Calculated properties

With WC, we obtain for monoclinic LaGa<sub>3</sub>Al<sub>4</sub>O<sub>12</sub> (space group Cm, #8) (remark: doubtful: it includes the strain energy of another functional's geometry) an energy of mixing from LaAlO3 and GaAlO3 in the P21/m structure of 82.79 meV/atom.